Simulation summary

[HSE06 hybrid DFT] tetragonal MgNb2Ni3 in P4/mmm, No. 123, lattice parameters set to MgNb2Ir3 values: lowest Γ-point phonon frequency excluding acoustic modes (imaginary reported as negative) = 69.41 cm^-1